Nb7Ni (space group R-3m, No. 166), -0.5% uniaxial strain parallel to [11-20] by HSE06 -> theoretical band gap 0.00 eV
BaPtP6 (space group C2/m, No. 12) by PBEsol (remark: doubtful: the gap is so narrow that the bands may be crossed or inverted) -> theoretical band gap 0.03 eV